PBEsol ΔSCF on r²SCAN+rVV10 geometries run on HfO2(001) (monoclinic, clean surface), surface Hf atom (bonded to 5 O, and to N of the adsorbate; 0.8 Å below the adsorbate-free surface's top heavy atom) beside intact adsorbed NH3, adsorbed at an areal density of 0.95/nm² (remark: its lab check passed, but had no case like this; the surface is metastable, as it has a lower form; less sure for a transition metal in a compound) finished: core-level Hf 4f7/2 binding-energy shift (relative to the substrate's own line) = 0.03 eV